{"formula": "Zr3Ru2WSi3", "sg": "Amm2", "xc": "GGA-PBE", "mean distance from W to its 12 nearest neighbours [Å]": 2.857}
{"formula": "MoW2Fe3Ge2", "sg": "Pmmm", "xc": "GGA-PBE", "mean distance from W to its 12 nearest neighbours [Å]": 2.705}